Computed values

| compound | space group | system | functional | remark | result |
|---|---|---|---|---|---|
| Sc2Ag2Cu2InSn | P-4m2 | - | HSE06 | - | volume 18.0 Å³/atom |
| Ta2VSnSe8 | P3m1 | -1% uniaxial strain along [11-20] | r2SCAN+rVV10 | - | volume 23.1 Å³/atom |
| tetragonal Sb1 Te1 Y2 | P4/mmm, no. 123 | - | r2SCAN | - | volume 29.6 Å³/atom |
| rhombohedral Li2 Lu2 Pb1 Pd2 Si1 | R3m, no. 160 | - | PBEsol | - | elastic constant C13 50.72 GPa; elastic constant C33 189.0 GPa; elastic constant C44 36.48 GPa; Poisson's ratio (Hill average) 0.299; longitudinal speed of sound in a polycrystal 3.974 km/s; transverse speed of sound in a polycrystal 2.126 km/s |
| LiCo2Si | Fm-3m | - | WC | doubtful: it includes the strain energy of another functional's geometry | energy of formation -0.43 eV/atom |
| tetragonal Li5 P1 Se1 | P4/mmm, no. 123 | - | PBEsol | - | elastic constant C13 25.29 GPa; elastic constant C33 68.26 GPa; elastic constant C44 48.35 GPa; Poisson's ratio (Hill average) 0.163; longitudinal speed of sound in a polycrystal 6.158 km/s; transverse speed of sound in a polycrystal 3.909 km/s |
| triclinic Mn1 O6 W1 Zn2 | P1, no. 1 | spiral magnetic structure, 120° turn angle | PBEsol | - | net moment 0.00 μB/atom |
| tetragonal Li2 Sn2 Y1 | P4/nmm, no. 129 | - | AM05 | doubtful | density of states within about 0.2 eV of the Fermi level 0.369 states/eV per atom |
| tetragonal Al1 Eu2 Zn7 | P-4m2, no. 115 | +2% strain along the [110] axis, no transverse cell relaxation | r2SCAN | doubtful | density of states within about 0.2 eV of the Fermi level 0.944 states/eV per atom |
| trigonal Co3 Pt2 | P-3m1, no. 164 | - | SOGGA11 | - | volume 13.3 Å³/atom |
| tetragonal Ag1 Co1 Ni2 Pd4 | P4mm, no. 99 | - | PBEsol | - | density of states within about 0.2 eV of the Fermi level 1.206 states/eV per atom; spin polarisation near the Fermi level -69.05 %; largest spin moment on one atom 2.000 μB |
| Sn4CGe3 | P3m1 | +5.4% shear strain between [0001] and [1-100] | rev-vdW-DF2 | - | density of states within about 0.2 eV of the Fermi level 0.254 states/eV per atom |